a-SiO2 (4.1 OH/nm²), C atom (in CH3In; bonded to 3 H and In) of the adsorbed product of the step O-H* + O-InMe2* → (O)2InMe* + CH4 (earlier: InMe3 binds at O-H and loses Me as CH4), coverage 0.69 per nm² | r2SCAN on r2SCAN+rVV10 geometries (remark: one small patch, and a learned potential made the glass; the surface is metastable, as it has a lower form; the product may have lower forms) | Bader charge of C (ground state): -0.34 e | Bader charge of C (with the core hole, counting its charge): -1.22 e | adsorbate's gain of Bader electrons with the core hole (which overstates the charge transfer): 0.23